First-principles data

Calculations on Al on Hf's site next to Al on Hf's site in HfZrO4 [Pc] (polar orthorhombic phase, Hf and Zr in alternate (001) planes, charge -1, spin 1/2, about C1 symmetry, nucleus: Zr with 7 O at 2.03 to 2.33 Å, 2.22 Å from the atom with the most spin) with PBEsol on HSE06 geometries (remark: this charge is never the stable one; the isotropic part is numerically unsure by about 3 MHz; the isotropic part lacks core polarization) yield a ⁹¹Zr Fermi contact term A_iso of 3.77 MHz. With r2SCAN on HSE06 geometries, we obtain for a Si substitutional on Zr complexed with a La substitutional on Zr in monoclinic zirconia [P2₁/c, monoclinic] (charge 0, spin 1/2, about C1 symmetry, nucleus: Zr with 7 O at 2.06 to 2.28 Å, 2.19 Å from the atom with the most spin) (remark: a lower, rearranged state exists; the isotropic part is numerically unsure by about 3 MHz; the isotropic part lacks core polarization; in a test radical the isotropic part was over 25% off the all-electron value) a ⁹¹Zr Fermi contact term A_iso of 6.86 MHz.